Computed values

* Eu2YAgSe4 in I4/mmm: r2SCAN meta-GGA (remark: the magnetic order is undecided) net magnetization 1.75 μ_B/atom
* Hf3Pt in Pm-3n: DFT (PBE) atomic volume 19.8 A^3/atom